1. cleavage of oxygen from surface-bound CH3O, with CH3 and O both staying adsorbed, on Al3Ti(110) terminated by aluminum: r2SCAN+rVV10//rev-vdW-DF2 (remark: not checked against measurements) reaction energy (each species adsorbed separately) -1.07 eV
2. La4CoCd (F-43m), r2SCAN structure: PBEsol + Boltzmann transport with a constant mean free path (remark: not checked against measurements) transverse orbital magnetoresistance Δρ/ρ (averaged over three axes, with field times mean free path at 100 T nm) 3.9 %, transverse orbital magnetoresistance Δρ/ρ (averaged over three axes, with field times mean free path at 1000 T nm) 92 %, longitudinal orbital magnetoresistance Δρ/ρ (averaged over three axes, with field times mean free path at 100 T nm) 1.4 %, longitudinal orbital magnetoresistance Δρ/ρ (averaged over three axes, with field times mean free path at 1000 T nm) 16 %
3. the reaction Ni(Me-amd)* + H* → Ni* + HMe-amd* on Ni-terminated δ-Ni2Si(100) (axes b < a < c), HMe-amd: N,N'-dimethylacetamidine, Me-amd: N,N'-dimethylacetamidinate: rev-vdW-DF2 (remark: the saddle is only one stage's, and another may be higher; DFT didn't follow the whole path) Ni-N distance in the transition state (breaking bond) 1.89 Å, N-H distance in the transition state (forming bond) 1.59 Å, magnitude of the transition state's imaginary frequency (rigid slab) 707 cm-1, net Bader charge on the adsorbate in the transition state -0.20 e, zero-point correction to the forward barrier -0.05 eV
4. reaction Co(tmeda)Cl* → CoCl* + tmeda* on Co/Si-terminated CoSi(100) precovered with 15.4 Si per nm², 1.56 nm² cell, tmeda: tetramethylethylenediamine: harmonic transition-state theory on RPBE//rev-vdW-DF2 (remark: the surface itself rearranges; an adsorbed state may be short-lived; the saddle has no imaginary mode on a rigid slab; the layer is metastable; a lower path, on which other bonds change too, may exist; DFT didn't follow the whole path; the saddle is mainly another motion than the bond's breaking) log10 of the forward rate constant in s⁻¹ (200 °C) 8.6, log10 of the forward rate constant in s⁻¹ (300 °C) 9.6, log10 of the forward rate constant in s⁻¹ (400 °C) 10.4
5. ceria (CeO2), interstitial Cr atom (Cr_{i}): hybrid DFT (HSE06) (remark: a lower state may be missing; less sure for a partly filled d or f shell; r2SCAN misplaces the host's 4f levels; the host's gap may be too narrow; this method missed its lab check) transition level above valence band (+4/+3) 1.48 eV, transition level below conduction band (+4/+3) 2.15 eV, transition level above valence band (+3/+2) 3.01 eV, transition level below conduction band (+3/+2) 0.62 eV
6. a-InGaZnO4 model prepared by cooling at 270 K/ps, In atom (bonded to 5 O; 3.71 Å from the defect) at interstitial H (charge +1; as a hydroxyl; nearest metals Ga at 2.5 Å, In at 2.7 Å, Zn at 3.0 Å, In at 3.2 Å and Ga at 3.6 Å): DFT (r2SCAN) (remark: such values missed their lab check, which had only other elements; a learned potential made the glass) quadrupole coupling C_Q of ¹¹⁵In -169 MHz, field-gradient asymmetry η 0.84
7. H-passivated Si(001)-(2×1) with one C atom immediately below the reaction site, reaction Si2H6(g) + H* → SiH3* + SiH4(g) (exchange with a surface group; the molecule's Si atom gives one of its own H atoms to the leaving group, and takes the surface's) at a surface Si atom, 2.36 nm² cell: RPBE//r2SCAN+rVV10 (remark: not checked against measurements) adsorption energy before reaction (negative if bound) 0.37 eV, reaction energy (from the separated reactants to the separated products) 0.10 eV, reaction energy (from the separated reactants to the adsorbed products, before desorption) 0.26 eV, desorption energy of the gaseous product -0.16 eV
8. methylated a-SiO2 slab modeling SiOCH, bearing 2.8 Si-CH3 groups and 1.4 OH groups per nm², 3-hexyne adsorbed, 1.45 nm² cell: transition-state theory on rev-vdW-DF2//r2SCAN+rVV10 (remark: not checked against measurements; one patch of a glass that a learned potential made; the slab may have a lower form) Arrhenius activation energy of molecular desorption (250 °C) 0.61 eV, log10 of the rate constant of molecular desorption in s⁻¹ (150 °C) 9.3, log10 of the rate constant of molecular desorption in s⁻¹ (250 °C) 10.7, log10 of the rate constant of molecular desorption in s⁻¹ (350 °C) 11.6, log10 of the rate constant of molecular desorption in s⁻¹ (450 °C) 12.3
9. [Ni(H3SiO4)(H2O)5]⁺(aq) = [Ni(H3SiO4)(OH)(H2O)4](aq) + H⁺(aq), ligand, in any protonation state: silicate: LC-ωPBE-D3(BJ)/SMD//B3LYP-D4 with no outer waters and a literature proton hydration energy (remark: the same calculation in ωB97M-V/SMD missed its lab check; the method's mean absolute error on like measurements is 4.1 log units) pKa at 25 °C 11.7
10. Si(100)-(2×1), with one H on each dimer atom, etch step (*Si)2(*SiH)SiH + H(g) → (*Si)2SiH2 + *SiH• (H• breaking the Si-Si dimer bond; biaxially strained by -2%), 1.14 nm² cell: HSE06-D3(BJ)//r2SCAN+rVV10 (remark: its k-points omit Γ, so the gap may be too wide) theoretical gap of the thin slab with its surface states (before the step) 2.11 eV, highest occupied level of the slab (before the step, relative to vacuum) -5.29 eV, lowest unoccupied level of the slab (before the step, relative to vacuum) -3.18 eV, theoretical gap of the thin slab with its surface states (with the products adsorbed) 1.67 eV
11. one K atom inserted into a silicon-rich a-SiN:H network containing 13% hydrogen, charge +1, Fermi level at mid-gap, mean over cells' lowest sites: r2SCAN+rVV10 on r2SCAN geometries (remark: not checked against measurements; the glass is a bond-switching model) solution energy (against bulk K) -1.57 eV, solution energy (against a free K atom) -2.48 eV
12. perovskite SrTiO3 with 3 Ba for Sr in 4 formula units, lowest arrangement found, (001) film clamped to the lattice of SrVO3, space group P4mm: DFT-PBEsol (remark: not checked against measurements; functionals give different forms of the perovskite cell; for one orientation of the dopants) strain energy relative to the stress-free cell 136.5 meV per formula unit, mean in-plane stress (positive if tensile) -9.3 GPa, imposed biaxial strain (positive if tensile) -3.91 %